Compound  Symmetry  System  Method  Remark  Result
amorphous InGaZnO₄  -  O atom (bonded to 3 In and 1 Zn; 2.93 Å from the defect) at interstitial H (charge -1; as a hydroxyl; nearest metals Zn at 2.6 Å, Ga at 2.7 Å, In at 2.7 Å, Zn at 2.8 Å and Ga at 2.8 Å)  LAK on r²SCAN geometries  such values missed their lab check; a learned potential made the glass; metals trap two of the electrons, and in HSE06 such forms are almost never as stable as charge +1  quadrupole coupling C_Q of ¹⁷O 1.53 MHz
outward hopping of atomic nitrogen at Si-terminated tetragonal MoSi₂(112)  -  subsurface (up to 2.15 Å deep) → surface, most stable site of each, for the weakest-bound N at 4.8 atoms/nm² (4/cell), others still adsorbed  BEEF-vdW + harmonic transition-state theory on rescaled rev-vdW-DF2 geometries and vibrations  not checked against measurements  log10 of the rate constant in s⁻¹ (200 °C) 9.2; log10 of the rate constant in s⁻¹ (300 °C) 9.9; log10 of the rate constant in s⁻¹ (400 °C) 10.4
the gas-phase dissociation EtCHO⁺ → CH2CHO + CH3⁺  -  parent molecule: propanal  ωB97M-V//ωB97X-D3(BJ)  not checked against measurements  dissociation energy at 0 K 3.44 eV
single gas-phase pair of neutral Ar and Ru atoms  -  most stable electronic state found  scalar-relativistic r²SCAN  -  highest occupied orbital energy (1.2 Å apart) -5.21 eV; highest occupied orbital energy (1.3 Å apart) -5.20 eV; highest occupied orbital energy (1.4 Å apart) -4.60 eV; highest occupied orbital energy (1.5 Å apart) -4.16 eV; highest occupied orbital energy (1.6 Å apart) -4.26 eV; highest occupied orbital energy (1.8 Å apart) -4.05 eV
SiO₂/Si(110) structure after nitridation  -  O atom (bonded to 2 Si at 1.59 to 1.60 Å with an angle of 147°; 5.8 Å into the amorphous SiO2 from the interface) in a stack  HSE06 ΔSCF  atoms' shifts narrowly missed their lab check; one small model of the interface  core-level O 1s binding-energy shift (relative to the mean line inside the amorphous SiO2) -0.08 eV
a-InGaO (In:Ga = 1:2)  -  O atom (bonded to 2 In and 2 Ga; to 2 In and 1 Ga without the defect; 3.97 Å from the defect) at interstitial H (charge -1; as a hydroxyl; nearest metals Ga at 2.5 Å, In at 2.6 Å, Ga at 2.7 Å, In at 2.7 Å and In at 3.5 Å)  LAK on r²SCAN geometries  such values missed their lab check; a learned potential made the glass; metals trap two of the electrons, and in HSE06 such forms are almost never as stable as charge +1; includes a lasting rearrangement of the glass  quadrupole coupling C_Q of ¹⁷O 3.26 MHz
gaseous NbMe2  -  name: dimethylniobium  ωB97X-D3(BJ)  -  zero-point energy 1.824 eV
the gas-phase dissociation CF3CF2CHF2⁻ (much stretched) → n-C3F7 + H⁻  -  parent molecule: 1,1,1,2,2,3,3-heptafluoropropane  ωB97M-V//ωB97X-D3(BJ)  not checked against measurements; the ion is at best metastable  dissociation energy at 0 K 3.38 eV
ionizing electron–Mn(CO)₂ collision in the gas phase that yields the Mn(CO) cation, a neutral CO fragment and 2 free electrons  -  -  r²SCAN-D4//ωB97X-D3(BJ)  not checked against measurements  thermochemical threshold energy at 0 K 8.51 eV
gas-phase dissociative electron attachment e⁻ + TeMeCl → TeMe + Cl⁻  -  -  ωB97M-V//ωB97X-D3(BJ)  not checked against measurements  thermochemical threshold energy at 0 K -0.98 eV
beta-Ga2O3  C2/m  C on O's site, on the O site with 3 Ga neighbours at a mean 1.87 Å, net spin 1 μB at charge +5 and 0 μB at charge +4  HISS  it has rearranged away from the named sites; the same atoms are lower as another defect; an unsure charge correction; one vibration describes it poorly; such barriers missed their lab check, and real ones can be far lower  classical capture barrier from the configuration-coordinate curves (electron capture at charge +5) 1.83 eV; Marcus capture barrier (electron capture at charge +5) 0.56 eV
O_N–V_Al complex at the 180° domain wall parallel to (101̄0) in wz-AlN  -  {10-10} inversion domain boundary, IDB* structure, charge state q = -2, defect at (0.333, 0.667, 0) and (0.333, 0.667, -0.5) in fractions of the nonpolar parent cell, defect coverage one per 93 Å²  r²SCAN+rVV10  not checked against measurements; the defect partly reverses its neighbours; uncorrected for its images' field, which can attract the wall  binding energy to the wall (positive if they attract) 0.140 eV; size of its energy difference between the two domains 0.875 eV
a-InZnO (In:Zn = 1:1)  -  O atom (bonded to 3 In; 2.98 Å from the defect) at an O vacancy (charge 0; the missing O was bonded to 1 In and 3 Zn; nearest metals Zn at 1.5 Å, Zn at 1.7 Å, Zn at 1.7 Å, Zn at 2.7 Å and In at 3.0 Å)  LAK on r²SCAN geometries  such values missed their lab check; a learned potential made the glass; it may ionize in a larger cell; includes a lasting rearrangement of the glass  quadrupole coupling C_Q of ¹⁷O 3.92 MHz
W_4 on unpassivated Si(100) p(2×2) (buckled-dimer reconstruction)  -  lowest-lying isomer found, unreacted with the support  rev-vdW-DF2  the same calculation in r2SCAN+rVV10 missed its lab check; an atom lies within the surface; a much lower form may have been missed; rests on an intact structure that is metastable against reacting with the surface; the flat form isn't level  energy per atom relative to the bulk metal 1.83 eV; binding energy per atom against free atoms (positive if bound) 6.91 eV; energy to split into adsorbed clusters of 2 and 2 atoms 2.17 eV
perovskite SrTiO3 with 1 In for Ti and 1 F for O in 8 formula units  -  lowest arrangement found, stress-free, space group P1, pseudocubic axes a ≤ b ≤ c  PBEsol  the same calculation in r2SCAN+rVV10 missed its lab check; the cell is polar, so this may be a frozen ferroelectric's response; omits the quantum motion that keeps real SrTiO3 non-polar  soft-mode frequency along a 65 cm-1; soft-mode frequency along b 54 cm-1; soft-mode frequency along c 131 cm-1; soft-mode share of the ionic permittivity along a 0.10; soft-mode share of the ionic permittivity along b 0.12; soft-mode share of the ionic permittivity along c 0.11
magnesium- and titanium-codoped wurtzite AlN, with 4.17% and 4.17% of cation sites occupied, respectively  -  fully relaxed, one Al₄₄Mg₂Ti₂N₄₈ SQS, uniform switching through the layered hexagonal (P6_3/mmc) structure  r²SCAN+rVV10  this method missed its lab check; real films switch at far lower fields  intrinsic coercive field from the path's steepest slope (forward) 26.9 MV/cm; intrinsic coercive field from the path's steepest slope (backward) 26.6 MV/cm
gas-phase dissociative electron attachment e⁻ + i-C3F7I → CF3CFI + CF3⁻  -  parent molecule: heptafluoro-2-iodopropane  ωB97M-V//ωB97X-D3(BJ)  not checked against measurements  thermochemical threshold energy at 0 K 1.98 eV
H at the coincidence interface of Cu(111) with Al-terminated wurtzite AlN(0001)  -  one solute atom per 0.72 nm², matched at 13:9 surface cells, rotated by 13.9°, AlN strained by -2.2% and -2.2%  r2SCAN  not checked against measurements; an idealized interface, with no sites tried inside the AlN; the conductor would break within itself first  free-surface segregation energy from an interstitial site in bulk Cu (negative if bound) (solute on the Cu fracture surface) -0.76 eV
4H-silicon carbide  -  H–Cl complex (Hᵢ–Cl_C), 4H structure, charge state +2, at the carbon site coordinated by 4 silicon atoms at 1.89 Å  r2SCAN  such values missed their lab check; the frozen core may make Si's shifts 10 to 20% too large  initial-state Si 2p binding-energy shift from the perfect crystal (one atom 0.5 Å from the defect's centre) 0.50 eV; initial-state Si 2p binding-energy shift from the perfect crystal (mean over 2 atoms 3.0 Å from the defect's centre) 0.60 eV; initial-state Si 2p binding-energy shift from the perfect crystal (one atom 3.1 Å from the defect's centre) 0.61 eV; initial-state Si 2p binding-energy shift from the perfect crystal (mean over 2 atoms 3.4 Å from the defect's centre) 1.64 eV; initial-state Si 2p binding-energy shift from the perfect crystal (one atom 3.5 Å from the defect's centre) 1.68 eV; initial-state Si 2p binding-energy shift from the perfect crystal (one atom 4.3 Å from the defect's centre) 0.47 eV
a free-standing (011) film of 8 cation layers cut from polar orthorhombic (Pca21) HfO2  -  polar axis c, at -3% biaxial strain, bare  r²SCAN+rVV10  not checked against measurements; it may have no barrier to the lower form; only metastable  mean bond length in cation layer 1 (counted from the polarization's positive face) 2.028 Å; mean bond length in cation layer 2 (counted from the polarization's positive face) 2.097 Å; mean bond length in cation layer 3 (counted from the polarization's positive face) 2.087 Å; mean bond length in cation layer 4 (counted from the polarization's positive face) 2.104 Å; mean bond length in cation layer 5 (counted from the polarization's positive face) 2.101 Å; mean bond length in cation layer 6 (counted from the polarization's positive face) 2.106 Å
Si₃₀C₁₀O₅₅H₃₀ model of organosilicate glass (SiCOH) with a methyl-to-silicon ratio of 1:3  -  one CO2 molecule, at the bottleneck of one simulation cell, in a ring of 11 Si and 11 O, centered 1.64 Å from the nearest atom of the unperturbed glass, shortest contact O–H 2.38 Å  PBE0-D3(BJ) on r²SCAN+rVV10 geometries  not checked against measurements; the glass is a bond-switching model  barrier to permeation (highest point of the easiest path through the glass, relative to the free gas) 0.34 eV; barrier to diffusion (highest point of the easiest path through the glass, relative to the lowest site) 0.71 eV
amorphous In-Ga-Zn oxide (In:Ga:Zn = 5:1:6)  -  O atom (bonded to 3 In and 1 Zn; 2.66 Å from the defect) at an O vacancy holding one H (charge -1; as H on metal; the missing O was bonded to 1 In, 1 Ga and 1 Zn; nearest metals In at 1.7 Å, In at 2.0 Å, In at 2.3 Å, Zn at 2.3 Å and Zn at 3.7 Å)  r2SCAN  not checked against measurements; a learned potential made the glass; the structure isn't a minimum in HSE06; metals trap two of the electrons, and in HSE06 such forms are almost never as stable as charge +1; without the cell's charged background, about 0.2 eV higher per unit of positive charge; with the core hole its sign may differ  initial-state O 1s binding-energy shift (relative to its element's mean in the defect-free film) 0.26 eV; initial-state O 1s binding-energy shift (relative to the same atom without the defect) 0.18 eV
gaseous tin tetraiodide (SnI4)  -  Sn atom (bonded to 4 I), one molecule in free space  RPBE ΔSCF on r²SCAN+rVV10 geometries  its calibration, in a metal, may not carry over  core-level Sn 3d5/2 binding energy (from the vacuum level, calibrated to one measured line) 493.54 eV
SiHCl2 adsorbed on Si-terminated C54-TiSi2(111)  -  -  rev-vdW-DF2  -  net Bader charge on the adsorbate -0.45 e; work function change on adsorption (one adsorbate per 1.36 nm²) 0.51 eV; highest harmonic wavenumber of the adsorbate 2088 cm-1
gas-phase dissociative electron attachment e⁻ + Htfac → tfac + H⁻  -  parent molecule: trifluoroacetylacetone (enol), tfac: the neutral radical of the trifluoroacetylacetonato ligand  r²SCAN-D4//ωB97X-D3(BJ)  not checked against measurements  thermochemical threshold energy at 0 K 3.29 eV
amorphous In-Ga-Zn-O (In:Ga:Zn = 1:3:2)  -  Zn atom (neighbours O at 1.97, 2.04, 2.08 and 2.16 Å; nearest metal Ga at 3.15 Å; 3.43 Å from the defect) at interstitial H (charge +1; as a hydroxyl; nearest metals Ga at 2.4 Å, In at 2.7 Å, In at 2.7 Å, Ga at 3.0 Å and Zn at 3.3 Å)  r2SCAN  not checked against measurements; a learned potential made the glass; without the cell's charged background, about 0.2 eV higher per unit of positive charge; with the core hole its sign may differ  initial-state Zn 1s binding-energy shift (relative to its element's mean in the defect-free film) 0.49 eV; initial-state Zn 1s binding-energy shift (relative to the same atom without the defect) 0.47 eV
the gas-phase reaction SnH3(iBu) → SnH4 + Me2C=CH2  -  -  r²SCAN-D4//PBE0-D3(BJ)  not checked against measurements  activation enthalpy at 298 K (one step) 287.6 kJ/mol
1 ML H(fcc)/Ru(0001)  -  C atom (bonded to 3 H and N; one of 8 alike) of intact adsorbed Hf(NMe2)4, surface coverage 0.99 nm⁻²  r²SCAN ΔSCF on r²SCAN+rVV10 geometries  not checked against measurements; partly dissociated, with a bond stretched by over 18%; a bond of the surface opens  core-level C 1s binding-energy shift (relative to C bonded to 3 H and N in gaseous Hf(NMe2)4, after adding the adsorbate-free surface's work function) -0.56 eV; initial-state part of the C 1s shift (relative to C bonded to 3 H and N in gaseous Hf(NMe2)4, after adding the adsorbate-free surface's work function) 1.09 eV; final-state (screening) part of the C 1s shift (relative to C bonded to 3 H and N in gaseous Hf(NMe2)4, after adding the adsorbate-free surface's work function) -1.65 eV
sapphire (alumina)  -  Gd-for-Al substitution (Gd_Al)  DD-RSH-CAM  the carriers may be the host's own; a charge may not be stable  highest stable charge 2 e
amorphous In-Ga-Zn oxide (In:Ga:Zn = 1:1:4)  -  O atom (bonded to 4 Zn; 3.74 Å from the defect) at an O vacancy (charge +2; the missing O was bonded to 2 Ga and 1 Zn; nearest metals Zn at 2.6 Å, Ga at 3.0 Å, Zn at 3.1 Å, Ga at 3.1 Å and In at 3.1 Å)  r2SCAN  such values missed their lab check; a learned potential made the glass; includes a lasting rearrangement of the glass  quadrupole coupling C_Q of ¹⁷O 1.56 MHz; field-gradient asymmetry η 0.83
triclinic IrTe2  P-1  r2SCAN structure, axes a < b < c  HSE06  without dispersion, so weakly bound layers or chains may lie too far apart  product ρλ of resistivity and mean free path (constant mean free path, from the conductivity's mean over directions) 29.1 ×10⁻¹⁶ Ω m²
gaseous AsH2  -  name: arsenic dihydride  PBE0-D3(BJ)//ωB97X-D3(BJ)  not checked against measurements  vertical ionization energy 9.49 eV; vertical electron affinity 1.15 eV; adiabatic electron affinity 1.17 eV; anion vertical detachment energy 1.15 eV